Calculations on the reaction Si3H8* + Cl* → SiH3SiH2SiH2* + HCl* on Si-terminated NbSi2(10-12) precovered with 9.1 Cl per nm² (1.53 nm² cell) with harmonic transition-state theory on rev-vdW-DF2 (remark: this method missed its lab check on clean surfaces' barriers; the surface itself rearranges; the layer rearranges into a lower form than its reference; the layer rearranges into a higher form than its reference, and a lower one may exist; the layer has a lower arrangement that the search missed; the barrier may be too high, as the path starts above the reactants' lowest state; the search may have missed a lower arrangement of the layer; may include a further rebuilding of the surface) yield a log10 of the site-normalized backward rate constant in s⁻¹ at unit coverages, 300 °C of -6.0.
With r²SCAN+rVV10, we obtain for the reaction In-O-H* + Ti(OMe)4 → In-O-Ti(OMe)3* + MeOH (next cycle's ligand exchange; following O-H* + InMe3 → O-InMe2* + CH4 and then O-InMe2* + H2O → O-InMe(OH)* + CH4 and then O-InMe(OH)* + H2O → O-In(OH)2* + CH4; the grafted In is bonded to one O and one OH of the surface) on hydroxylated α-cristobalite SiO2(101) (single silanols, 4.9 OH/nm²) (computational cell spanning 1.63 nm^2) (remark: the starting surface has a lower form) a calculated band gap of the thin slab before the reaction step (surface states included) of 5.02 eV, a calculated transition-state bandgap of the thin slab with surface states included of 4.37 eV and a calculated thin-slab band gap with surface states for the product surface after any gaseous product has desorbed of 4.32 eV.